Calculations on the reaction O-H* + ZnEt2 → O-ZnEt* + C2H6 (ZnEt2 = diethylzinc) on a-HfO₂ with an OH site density of 6.7 sites/nm² (supercell area 1.19 nm², p_gas = 10 Pa) with transition-state theory on optB88-vdW//r2SCAN+rVV10 (remark: r2SCAN+rVV10 missed its lab check on sticking probabilities; one patch of a glass that a learned potential made) yield a log10 of the site-normalised net rate (s⁻¹) at 150 °C, parallel reactions not considered of 2.9, a log10 of the site-normalised net rate (s⁻¹) at 250 °C, parallel reactions not considered of 2.1, a log10 of the site-normalised net rate (s⁻¹) at 350 °C, parallel reactions not considered of 1.6 and a log10 of the site-normalised net rate (s⁻¹) at 450 °C, parallel reactions not considered of 1.3.
Calculations on the reaction HfCpCl3 → Hf(C5H5)Cl2* + Cl* (HfCpCl3 = trichloro(cyclopentadienyl)hafnium) at a full inhibitor layer of acetic acid (bound by AcOH → C2H3O2* + ½ H2; 6.7 per nm²), less one molecule per cell, on bare (111) face of copper (supercell area 1.48 nm², p_gas = 10 Pa) with transition-state theory on r2SCAN+rVV10 (remark: not checked against measurements; from a constrained structure, not a true saddle; the inhibitors move aside, over an unknown barrier; the product can fall back, so it assumes a further step that takes 1 s; the top may be a constrained point on the way into the layer; with estimated vibrations) yield a log10 of the site-normalised net rate (s⁻¹) at 150 °C, parallel reactions not considered of -3.9, a log10 of the site-normalised net rate (s⁻¹) at 250 °C, parallel reactions not considered of -5.8 and a log10 of the site-normalised net rate (s⁻¹) at 350 °C, parallel reactions not considered of -7.0.
With transition-state theory on HSE06-D3(BJ)//r2SCAN+rVV10, we obtain for the reaction O-H* + Ru(EtCp)2 → O-Ru(EtCp)* + EtCpH (Ru(EtCp)2 = bis(ethylcyclopentadienyl)ruthenium) at a full inhibitor layer of 2,2,6,6-tetramethyl-3,5-heptanedione (enol) (bound by Hthd + OH* → C11H19O2* + H2O; 1.4 per nm²) on a-SiO₂ with an OH site density of 4.1 sites/nm² (supercell area 1.45 nm², p_gas = 10 Pa) (remark: not checked against measurements; one patch of a glass that a learned potential made; the reference layer relaxed to a lower form; the slab has a lower form; with estimated vibrations) a log10 of the site-normalised net rate (s⁻¹) at 150 °C, parallel reactions not considered of -35.3 and a log10 of the site-normalised net rate (s⁻¹) at 250 °C, parallel reactions not considered of -29.1.
With transition-state theory on rev-vdW-DF2//r2SCAN+rVV10, we obtain for the reaction Hf(OtBu)4 → C16H35HfO4* + H* (by C-H scission, on the surface's metal atoms; Hf(OtBu)4 = tetrakis(tert-butoxo)hafnium) on Ru(0001) with O adatoms occupying 25% of the hcp hollow sites in a (2×2) array (supercell area 1.76 nm², p_gas = 10 Pa) (remark: this method missed its lab check on sticking probabilities; assumes that the H is carried off; includes a rearrangement of the surface; other bonds change too; with estimated vibrations) a log10 of the site-normalised net rate (s⁻¹) at 150 °C, parallel reactions not considered of 4.1, a log10 of the site-normalised net rate (s⁻¹) at 250 °C, parallel reactions not considered of 3.1, a log10 of the site-normalised net rate (s⁻¹) at 350 °C, parallel reactions not considered of 1.5 and a log10 of the site-normalised net rate (s⁻¹) at 450 °C, parallel reactions not considered of 0.3.
With transition-state theory on HSE06-D3(BJ)//r2SCAN+rVV10, we obtain for the reaction O-H* + Ru(acac)3 → O-Ru(acac)2* + Hacac (Ru(acac)3 = tris(acetylacetonato)ruthenium) on hydroxylated monoclinic ZrO2(-111), with 4.5 bridging OH per nm² (1.33 nm² cell, gas at 10 Pa) (remark: r2SCAN+rVV10 missed its lab check on sticking probabilities; a lower, reacted state exists; an upper limit; crowded by its periodic images) a log10 of the site-normalised net rate (s⁻¹) at 150 °C, parallel reactions not considered of 1.9, a log10 of the site-normalised net rate (s⁻¹) at 250 °C, parallel reactions not considered of 2.2, a log10 of the site-normalised net rate (s⁻¹) at 350 °C, parallel reactions not considered of 1.2 and a log10 of the site-normalised net rate (s⁻¹) at 450 °C, parallel reactions not considered of 0.5.
Calculations on the reaction [C3H7O]* + Ru(tmm)(CO)3 → [C3H7O]Ru(tmm)(CO)2* + CO (Ru(tmm)(CO)3 = tricarbonyl(trimethylenemethane)ruthenium) at a full inhibitor layer of isopropanol (bound by iPrOH → C3H7O* + ½ H2; 5.0 per nm²) on bare TiN(100) slab (supercell area 1.78 nm², p_gas = 10 Pa) with transition-state theory on optB88-vdW//r2SCAN+rVV10 (remark: not checked against measurements; from a constrained structure, not a true saddle; the final products' energy is unknown; with estimated vibrations) yield a log10 of the site-normalised net rate (s⁻¹) at 150 °C, parallel reactions not considered of -68.4, a log10 of the site-normalised net rate (s⁻¹) at 250 °C, parallel reactions not considered of -55.8 and a log10 of the site-normalised net rate (s⁻¹) at 350 °C, parallel reactions not considered of -47.2.
With transition-state theory on ωB97M-V//r2SCAN+rVV10, we obtain for the reaction N-H* + HfCp(NMe2)3 → N-Hf(C5H5)(NMe2)2* + HNMe2 (HfCp(NMe2)3 = (cyclopentadienyl)tris(dimethylamido)hafnium) at a full inhibitor layer of octylphosphonic acid (bound by OctPO3H2 + NH2* → PC8H18O3* + NH3; 4.3 per nm²) on amorphous Si3N4 with 4.3 NH2 and 4.3 NH per nm² (1.16 nm² cell, gas at 10 Pa) (remark: not checked against measurements; from a constrained structure, not a true saddle; its edge-sharing tetrahedra may be unusually reactive; one patch of a glass that a learned potential made; other bonds change too; the final products' energy is unknown; the slab has a lower form; with estimated vibrations) a log10 of the site-normalised net rate (s⁻¹) at 150 °C, parallel reactions not considered of -160.4, a log10 of the site-normalised net rate (s⁻¹) at 250 °C, parallel reactions not considered of -130.5 and a log10 of the site-normalised net rate (s⁻¹) at 350 °C, parallel reactions not considered of -110.3.
With transition-state theory on r2SCAN+rVV10, we obtain for the reaction Hf(NMe2)4 → Hf(NMe2)3* + NMe2* (Hf(NMe2)4 = tetrakis(dimethylamido)hafnium) at a full inhibitor layer of butyltrihydroxysilane (bound by Si(nBu)(OH)3 → SiC4H11O3* + ½ H2; 5.4 per nm²), less one molecule per cell, on bare (110) face of tungsten (supercell area 1.48 nm², p_gas = 10 Pa) (remark: not checked against measurements; from a constrained structure, not a true saddle; the final products' energy is unknown; the inhibitors move aside, over an unknown barrier; the reference layer relaxed to a lower form; with estimated vibrations) a log10 of the site-normalised net rate (s⁻¹) at 150 °C, parallel reactions not considered of -61.4, a log10 of the site-normalised net rate (s⁻¹) at 250 °C, parallel reactions not considered of -51.0 and a log10 of the site-normalised net rate (s⁻¹) at 350 °C, parallel reactions not considered of -43.9.